Simulation summary

| Crystal | Symmetry | System | Method | Remark | Result |
|---|---|---|---|---|---|
| tetragonal MnAl₂ | P4/mmm | at the lattice parameters of MnGa₂ | GGA-PBEsol | - | density of states within about 0.2 eV of the Fermi level 0.669 states/eV per atom; mean Fermi velocity 3.242 10⁵ m/s; spin polarisation near the Fermi level 12.36 %; largest spin moment on one atom 1.252 μB |
| trigonal Rh₂In₂Sn | P-3m1 | +1.5% equibiaxial strain in (0001) | r²SCAN | - | density of states within about 0.2 eV of the Fermi level 0.432 states/eV per atom; energy relative to the unstrained cell 6.479 meV/atom; mean in-plane stress, positive in tension 3.538 GPa |
| tetragonal Mg₃Sc₄Ta | P4/mmm | - | rVV10 | - | density of states within about 0.2 eV of the Fermi level 1.165 states/eV per atom |
| cubic Rh₂ZnAl | Fm-3m | - | GGA-PBEsol | - | density of states within about 0.2 eV of the Fermi level 0.281 states/eV per atom; mean Fermi velocity 7.713 10⁵ m/s |
| orthorhombic Pd₄Al₃ | Immm | - | r2SCAN+SOC | - | density of states within about 0.2 eV of the Fermi level 0.340 states/eV per atom |
| rhombohedral Ba₂AgSi | R3m | - | DFT-LDA | - | density of states within about 0.2 eV of the Fermi level 0.648 states/eV per atom; mean Fermi velocity 3.025 10⁵ m/s |
| tetragonal TaNbAu₂ | P4/mmm | - | r²SCAN | doubtful | density of states within about 0.2 eV of the Fermi level 0.631 states/eV per atom; mean Fermi velocity 4.933 10⁵ m/s |
| trigonal TiVTaS₆ | P3m1 | at the lattice parameters of TiSnTaS₆ | GGA-PBEsol | - | density of states within about 0.2 eV of the Fermi level 0.485 states/eV per atom; spin polarisation near the Fermi level 42.31 %; largest spin moment on one atom 1.472 μB |
| Zr2As | I4/mmm | +1% uniaxial strain along [001] | GGA-PBEsol | - | density of states within about 0.2 eV of the Fermi level 0.595 states/eV per atom; energy relative to the unstrained cell 1.384 meV/atom; uniaxial stress, positive in tension 2.140 GPa |
| rhombohedral InGeTe₂ | R-3m | -1.5% equibiaxial strain in (0001) | DFT-LDA | - | density of states within about 0.2 eV of the Fermi level 0.403 states/eV per atom; mean Fermi velocity 7.476 10⁵ m/s |
| tetragonal Lu₂ZrIn | P4/mmm | at the lattice parameters of Sc₂ZrIn | TM | doubtful: the cell isn't fully relaxed | density of states within about 0.2 eV of the Fermi level 0.885 states/eV per atom; mean Fermi velocity 3.229 10⁵ m/s |
| hexagonal Hf₄C₂SbTe | P-6m2 | - | rMGGAC | - | density of states within about 0.2 eV of the Fermi level 0.289 states/eV per atom |
| cubic TiNbMoCu | F-43m | -1% equibiaxial strain in (001) | AM05 | - | density of states within about 0.2 eV of the Fermi level 0.989 states/eV per atom; mean Fermi velocity 3.380 10⁵ m/s; energy relative to the unstrained cell 1.410 meV/atom; mean in-plane stress, positive in tension -1.438 GPa |
| tetragonal FeRh₃Al₂ | P4/mmm | under uniaxial strain of +3% in the [100] direction | HISS | - | density of states within about 0.2 eV of the Fermi level 0.177 states/eV per atom; spin polarisation near the Fermi level -27.97 %; largest spin moment on one atom 3.600 μB; energy relative to the unstrained cell 3.619 meV/atom; uniaxial stress, positive in tension 8.961 GPa |
| orthorhombic LaPtC₂ | Amm2 | - | GGA-PBEsol | - | density of states within about 0.2 eV of the Fermi level 0.388 states/eV per atom; mean Fermi velocity 3.404 10⁵ m/s; shear modulus (Hill average) 77.82 GPa; Young's modulus (Hill average) 199.1 GPa; Drude plasma energy (mean over directions) 2.997 eV; resistivity times mean free path, ρλ (mean over directions) 21.00 10⁻¹⁶ Ω m² |
| orthorhombic V₆B₃C | Amm2 | - | HSE | - | density of states within about 0.2 eV of the Fermi level 0.212 states/eV per atom |
| trigonal ZrNb₃C₂N₂ | P3m1 | - | HSE | - | density of states within about 0.2 eV of the Fermi level 0.470 states/eV per atom |
| rhombohedral Ca₂Ni₃Sn | R-3m | - | vdW-DF3-opt1 | - | density of states within about 0.2 eV of the Fermi level 0.594 states/eV per atom |
| Y3Pt2Zn | P4/mmm | on the lattice of Y3Co2Zn | r²SCAN | - | density of states within about 0.2 eV of the Fermi level 0.595 states/eV per atom |
| tetragonal NbW₃ | P4/mmm | - | DFT-LDA | - | density of states within about 0.2 eV of the Fermi level 0.391 states/eV per atom; mean Fermi velocity 8.074 10⁵ m/s; shear modulus (Hill average) 133.7 GPa; Young's modulus (Hill average) 349.1 GPa; energy relative to the Fm-3m structure 9.62 meV/atom; Poisson's ratio (Hill average) 0.306 |
| orthorhombic MoNi | Pmma | - | revTPSS | - | density of states within about 0.2 eV of the Fermi level 0.870 states/eV per atom; mean Fermi velocity 3.460 10⁵ m/s |
| tetragonal HfTiIr₂Au₂Ga₂ | P-4m2 | - | DFT-LDA | - | density of states within about 0.2 eV of the Fermi level 0.482 states/eV per atom |
| tetragonal Ga₂AsSb | P4/nmm | - | r²SCAN | doubtful | density of states within about 0.2 eV of the Fermi level 0.289 states/eV per atom |
| Ta | Im-3m | +1% uniaxial strain along [001] | HSE | - | density of states within about 0.2 eV of the Fermi level 1.062 states/eV per atom; mean Fermi velocity 7.098 10⁵ m/s |